First-principles data

crystal	symmetry	functional	remark	enthalpy of formation [eV atom⁻¹]
Sc6FeZn5	Immm	DFT (PBEsol)	-	-0.3
TaC2	P6/mmm	HSE06 hybrid DFT	doubtful: it includes the strain energy of another functional's geometry	1.5
HfV5Cr2	I4/mmm	HSE06 hybrid DFT	-	0.5
PbMg2Se2Te	P3m1	RPA@r²SCAN	-	-1.1
TiWS2Se2	P-3m1	rVV10	-	-0.8
CoCuAl2	P4/mmm	PET-OMat-S (machine-learned potential)	-	-0.4
Ag2InBr5	Cmcm	r2SCAN meta-GGA	doubtful: it includes the strain energy of another functional's geometry	-0.8
RuAsSe	P21	AM05	doubtful: it includes the strain energy of another functional's geometry	-0.4